Calculated properties

- Zn_Si defect near the interface between amorphous SiO2 and the amorphous InGaZnO4 beneath it, layer: amorphous SiO2, distance from interface 1: 1.1 Å, bonded atoms: 4 O: DFT-HSE06 (remark: one site in one model; a metastable level; includes a wider rearrangement of the stack; not converged with the cell's size; this method missed its lab check; includes rebonding) unrelaxed trap level (-1 → -2, initial-state geometry) above the valence band top of amorphous InGaZnO4 2.85 eV, energy gained by relaxing the defect in charge state -2 from the geometry of charge state -1 1.61 eV, 1D configuration coordinate offset ΔQ, charge states -1/-2 6.6 amu^½ Å